Computed values

crystal  space group  case  lab value  method  remark  result
ZnTe  F-43m  (110) surface, 4.3 Å film  ZnTe (F-43m): electron affinity 3.5 eV (approximate value)  PBEsol  -  electron affinity 3.05 eV
yttrium scandium nitride YSc4N5  #12  neutral point defect V_Sc (site 2 of 2), supercell size: 30 atoms, reference: pure elements  -  PBEsol  -  defect formation energy 9.59 eV
R-phase BiFeO3  -  neutral point defect V_O, 30 atoms per supercell  -  HSE03  -  calculated widest gap near the Fermi level 1.235 eV; calculated gap between filled and empty levels 1.235 eV; net spin moment of the cell 0.000 μB; largest spin moment on one atom 3.927 μB
CaPbTi2O5S  #38  -  -  PW91  doubtful: the cell and its end members may not have kept one structure  energy of mixing from Pb2Ti2O5S and Ca2Ti2O5S in the Amm2 structure 14.19 meV/atom
MoP  P-6m2  (11-20) surface, 11.3 Å film  -  PBE  -  mean distance to the nearest neighbour 2.428 Å; distance between the film's outermost nuclei 10.01 Å; shortest distance between two atoms 2.376 Å
HfTiGeSi3  C2  (100) surface, 4.3 Å film  -  PET-OMat-S (machine-learned potential)  -  surface energy 1.33 J/m2
Ge2Si  #8  -  -  PBEsol  -  lattice constant a 6.854 Å; lattice constant b 11.88 Å; lattice constant c 3.957 Å
WPtPd intermetallic  #44  -  -  rev-vdW-DF2  doubtful: it includes the strain energy of another functional's geometry  energy of formation -0.25 eV/atom
tungsten molybdenum silicide WMo2Si6  #71  (010)-oriented surface, 7.8 Å thick film  -  PBE  -  density of states within about 0.2 eV of the Fermi level 0.505 states/eV per atom
hafnium zirconium nitride Hf3ZrN4  #47  -  -  WC  -  density of states within about 0.4 eV of the Fermi level 0.299 states/eV per atom
zirconium hafnium oxide ZrHfO4  #11  (010)-oriented surface, 5.2 Å thick film  -  HSE06@PBE  -  calculated band gap 4.67 eV
hafnium titanium nitride HfTi2N3  #10  neutral point defect V_N (site 2 of 4), 24 atoms per supercell  -  PBE  -  mean outward shift of the defect site's first shell of neighbours 0.024 Å; largest shift of a host atom 0.058 Å
Cd4HgTe5  Imm2  (100) surface, 9.2 Å film  -  PBEsol  -  electron affinity 3.98 eV
titanium tantalum niobium carbide TiTaNb2C2  #156  neutral point defect Nb_Ta, 24 atoms per supercell  -  PBEsol  -  mean outward shift of the defect site's first shell of neighbours 0.006 Å; largest shift of a host atom 0.006 Å
anti-NiAs-type NbN (11-20)  -  6.0 Å thick film  NbN (phase not stated): work function 3.92 eV  r2SCAN  -  work function 3.79 eV
tantalum molybdenum sulfide TaMoS4  #187  point defect I_S (next to 3 Mo), sublattice concentration 1/36  -  PBE+D3(BJ)  -  lattice constant a 3.234 Å; lattice constant c 12.11 Å; mean distance from the doped site to its 3 nearest neighbours 2.726 Å; change in volume per atom 1.257 %
Pb2SeSO6  -  2D slab  -  MACE-MPA-0 (machine-learned potential)  -  energy of formation -1.23 eV/atom
B20 CoGe  P213  -  a = 4.631 Å (B20 (FeSi type), X-ray powder diffraction); CoGe (Ni3Sn4 type, C2/m): density 8.24 g/cm³ (pycnometric)  PBE  -  density 8.773 g/cm³; mean distance to the nearest neighbour 2.378 Å; lattice constant a 4.636 Å; mean distance from Ge to its 13 nearest neighbours 2.667 Å
baddeleyite-type TaNO (001)  -  5.2 Å thick film  -  SevenNet-l3i5 (machine-learned potential)  -  surface energy 1.18 J/m2
rock-salt TiN  Fm-3m  V substituting for Ti, 1 in 16  -  PBE  -  density of states within about 0.4 eV of the Fermi level 0.439 states/eV per atom
MnP-type PdSi  Pnma  (010) surface, 6.8 Å film  -  PBEsol  -  work function 4.64 eV
IrPtGeSi  #11  -  -  PBEsol  -  shortest distance between two atoms 2.374 Å
Ga2PAs (100)  #31  4.0 Å thick film  GaP0.5As0.5 (alloy, F-43m): smallest direct gap 2.04 eV (polycrystal, 1e+17 carriers per cm³, 300 K, electroreflectance)  PBE  -  calculated smallest direct gap 1.912 eV
RuPt4 intermetallic  -  thin (001)-oriented layer, roughly 14 Å in thickness, a {110} face of the cubic parent, outermost platinum substituted with gold  -  PBEsol+SOC  -  density of states within about 0.2 eV of the Fermi level 1.215 states/eV per atom
Li2CdSiO4  #25  -  -  MACE-MPA-0 (machine-learned potential)  -  energy of formation -2.01 eV/atom
BN  #187  2D slab, thickness of 2 layers  -  r²SCAN+rVV10  -  cleavage energy 0.40 J/m2
Co3Cu intermetallic  #221  -  -  PBEsol  -  net moment 1.30 μB/atom
ZnAl2O4 spinel  #227  neutral point defect Li_i, supercell size: 28 atoms, reference: pure elements  -  PBEsol  doubtful: it includes the strain energy of another functional's geometry  defect formation energy 3.22 eV
Bi4SSe3Te2  #12  -  -  PBE+D3(BJ)  -  mean spacing of the layers 9.674 Å
CsAsF6 (11-20)  #148  3.7 Å thick film  -  PBE  -  calculated smallest direct gap 5.890 eV
MnFe5  C2/m  (100) surface, 13.6 Å film  -  PBEsol  -  density of states within about 0.2 eV of the Fermi level 1.138 states/eV per atom; spin polarisation near the Fermi level 38.36 %; largest spin moment on one atom 2.442 μB
Bi3Te2Se  P3m1  neutral Te vacancy (site 4 of 4), 36-atom cell, from the pure elements  -  PBE+D3(BJ)  -  defect formation energy 1.91 eV